Computed values

| formula | symmetry | method | result |
|---|---|---|---|
| Cr3SeBr7 | P3m1 | r²SCAN+U+rVV10 | electric field gradient Vzz at Cr -0.83 ×10²¹ V/m²; ηQ(Cr) 0.03; Cr quadrupolar coupling magnitude 3.01 MHz; highest-frequency Cr NQR line 1.51 MHz; electric field gradient Vzz at Se -6.17 ×10²¹ V/m²; ηQ(Se) 0.00 |
| TlMgMnCl5 | C2/c | r²SCAN+U+rVV10 | electric field gradient Vzz at Mn -1.96 ×10²¹ V/m²; ηQ(Mn) 0.88; Mn quadrupolar coupling magnitude 15.6 MHz; highest-frequency Mn NQR line 4.21 MHz |
| SrCu2GaF8 | P-1 | r²SCAN+U | electric field gradient Vzz at Sr 9.69 ×10²¹ V/m²; ηQ(Sr) 0.56; Sr quadrupolar coupling magnitude 71.4 MHz; highest-frequency Sr NQR line 11.6 MHz; electric field gradient Vzz at Cu 5.67 ×10²¹ V/m²; ηQ(Cu) 0.83 |
| LaMnCuGe2 | I-4m2 | r2SCAN meta-GGA | electric field gradient Vzz at La 2.52 ×10²¹ V/m²; ηQ(La) 0.00; La quadrupolar coupling magnitude 12.6 MHz; highest-frequency La NQR line 2.70 MHz; electric field gradient Vzz at Mn -1.80 ×10²¹ V/m²; ηQ(Mn) 0.00 |